GeSe, nanosheet, biaxial in-plane strain ε = -1.5%; HSEsol; calculated smallest valence-to-conduction band gap at the same k-point 1.064 eV
HgCdS2 (space group P3m1), (10-10)-plane biaxial strain: -3.6%; GGA-PBEsol; lowest Γ-point phonon frequency excluding acoustic modes (imaginary reported as negative) 25.40 cm^-1
InGa2Sb2Bi (space group P3m1); LDA; calculated band gap 0.00 eV
LuBaNa3Se4 (space group P-43m); GGA-PBEsol; cell length a 6.643 Å; crystal density 3.950 g/cm³; mean distance to the closest neighbouring atom 2.815 Å; min. Se–1NN distance 2.687 Å; distance from Se to its farthest first-shell neighbor 3.066 Å
TiHf (space group Cm); GGA-PBE; calculated band gap 0.00 eV
Pb2Fe (space group P42/mnm); PET-OMat-S (machine-learned potential); formation energy per atom 0.37 eV per atom
LuYSe2F2 (space group R-3m), biaxially strained by +1.6% in the (0001) plane, cell otherwise fixed; GGA-PBE (remark: without LO-TO splitting); highest-frequency Γ mode without LO–TO splitting 404 cm^-1
HfTiSe4, sheet, +1% uniaxial strain along a shortest lattice vector; GGA-PBE; workfunction 5.31 eV